Simulation summary

Q: What does r2SCAN+rVV10 give for CaPdBi₂ [Cmcm, no. 63]?
A: The quadrupole coupling size (Pd) is 17.3 MHz, the highest NQR line (Pd) is 5.05 MHz, the field gradient Vzz (Bi) is 35.1 ×10²¹ V/m², the field gradient's asymmetry (Bi) is 0.20, the quadrupole coupling size (Bi) is 358 MHz and the highest NQR line (Bi) is 59.5 MHz.

Task: estimate the DFT (r2SCAN) result for ScAu₈Ga₂ [C2/m, no. 12].
Answer: quadrupole coupling size (Ga) 22.5 MHz and highest NQR line (Ga) 11.8 MHz

Q: What does r2SCAN+rVV10 give for Ca₂ScHfSb₄ [P2/m, no. 10]?
A: The quadrupole coupling size (Hf) is 296 MHz and the highest NQR line (Hf) is 57.4 MHz.

Task: estimate the DFT (r2SCAN) result for Li₄RuSbO₆ [C2, no. 5].
Answer: quadrupole coupling size (Sb) 35.5 MHz and highest NQR line (Sb) 10.1 MHz

Task: estimate the r2SCAN+rVV10 result for CaNTe [P21/c].
Answer: quadrupole coupling size (N) 4.98 MHz, highest NQR line (N) 3.76 MHz, field gradient Vzz (Te) -1.02 ×10²¹ V/m² and field gradient's asymmetry (Te) 0.72

Task: estimate the r2SCAN+rVV10 result for C15H21BrO [P21].
Answer: quadrupole coupling size (Br) 494 MHz and highest NQR line (Br) 247 MHz

Q: What does r2SCAN+U give for CsRb₂Mo₃F₁₂ [R-3m, no. 166]?
A: The quadrupole coupling size (Rb) is 12.0 MHz, the highest NQR line (Rb) is 6.00 MHz, the field gradient Vzz (Mo) is -12.4 ×10²¹ V/m², the field gradient's asymmetry (Mo) is 0.13, the quadrupole coupling size (Mo) is 6.60 MHz and the highest NQR line (Mo) is 1.97 MHz.

Q: What does DFT (r2SCAN) give for LiBaPuS₃ [Cmcm, no. 63]?
A: The quadrupole coupling size (Ba) is 10.0 MHz and the highest NQR line (Ba) is 5.18 MHz.

Task: estimate the DFT (r2SCAN) result for PrScGe [I4/mmm, no. 139].
Answer: quadrupole coupling size (Ge) 3.41 MHz and highest NQR line (Ge) 0.569 MHz

Task: estimate the r2SCAN+rVV10 result for CsK₂AgI₄ [Cmcm, no. 63].
Answer: quadrupole coupling size (K) 0.805 MHz, highest NQR line (K) 0.403 MHz, field gradient Vzz (Ag) -1.00 ×10²¹ V/m² and field gradient's asymmetry (Ag) 0.26

Q: What does r2SCAN+rVV10 give for C10H16I2N2O2 [P21/c]?
A: The quadrupole coupling size (N) is 1.36 MHz, the highest NQR line (N) is 1.14 MHz, the field gradient Vzz (I) is 5.52 ×10²¹ V/m², the field gradient's asymmetry (I) is 0.93, the quadrupole coupling size (I) is 91.8 MHz and the highest NQR line (I) is 24.5 MHz.

Q: What does DFT (r2SCAN) give for BaCu4S4 [I4/m]?
A: The quadrupole coupling size (Cu) is 11.1 MHz, the highest NQR line (Cu) is 6.10 MHz, the field gradient Vzz (S) is -6.13 ×10²¹ V/m², the field gradient's asymmetry (S) is 0.59, the quadrupole coupling size (S) is 10.3 MHz and the highest NQR line (S) is 5.43 MHz.

Task: estimate the r2SCAN+U+rVV10 result for Cs₃NaMn₂I₉ [P-3m1, no. 164].
Answer: quadrupole coupling size (Mn) 4.03 MHz and highest NQR line (Mn) 1.21 MHz

Q: What does r2SCAN+U give for GdCrRuO₆ [Cc, no. 9]?
A: The quadrupole coupling size (Cr) is 25.3 MHz, the highest NQR line (Cr) is 12.7 MHz, the field gradient Vzz (Ru) is 5.74 ×10²¹ V/m², the field gradient's asymmetry (Ru) is 0.36, the quadrupole coupling size (Ru) is 63.9 MHz and the highest NQR line (Ru) is 18.7 MHz.

Task: estimate the r2SCAN+rVV10 result for K₂AuAs [Cmcm, no. 63].
Answer: quadrupole coupling size (As) 78.0 MHz and highest NQR line (As) 39.1 MHz

Task: estimate the DFT (r2SCAN) result for Ca₂Pt₃CuSn₄ [P-4m2, no. 115].
Answer: quadrupole coupling size (Cu) 3.74 MHz and highest NQR line (Cu) 1.87 MHz